Simulation summary

Task: estimate the r²SCAN+rVV10 result for a free-standing ZrO2 slab (parent phase: polar orthorhombic Pca21, orientation: (010), cation layers: 4) (polar axis ∥ c, surface O-to-F exchange (2 F per O) at a coverage of 2 exchanged O per 27 Å² on each face) (remark: not checked against measurements; it may have no barrier to the lower form; only metastable).
Answer: surface stress along the cell's 5.08 Å edge (positive if tensile) 0.43 N/m, surface stress perpendicular to the cell's 5.08 Å edge (positive if tensile) 1.41 N/m and magnitude of the shear surface stress along the cell's 5.08 Å edge 0.00 N/m